DFT results

Calculations on NH3 adsorbed on bare Nb(110) (coverage 0.81 per nm², intact) with rev-vdW-DF2 yield a shortest N(adsorbate)-Nb(surface) bond length of 2.35 angstrom.